[r2SCAN+rVV10] short-circuited capacitor of tetragonal P4mm PbTiO3(001) with Co-terminated CoAl(001) electrodes, film of 16 cation layers, bottom termination TiO2, top termination PbO, CsCl-structure CoAl electrodes matched to the film lattice, ideal abrupt interfaces, single-domain, P directed away from the bottom interface (remark: not checked against measurements): out-of-plane strain at the film center relative to bulk with the same in-plane lattice parameters = -2.1 %, mean out-of-plane polar cation–anion off-centring in the bulk material = 0.41 Å